We ran DFT (r2SCAN) on Nb12InSb3 [No. 47] and found that its interband part of Im ε(ω) at a photon energy of 0.5 eV is 86, its interband part of Im ε(ω) at a photon energy of 0.75 eV is 57, its interband part of Im ε(ω) at a photon energy of 1 eV is 41, its interband part of Im ε(ω) at a photon energy of 1.25 eV is 40, its interband part of Im ε(ω) at a photon energy of 1.5 eV is 37 and its interband part of Im ε(ω) at a photon energy of 2 eV is 26.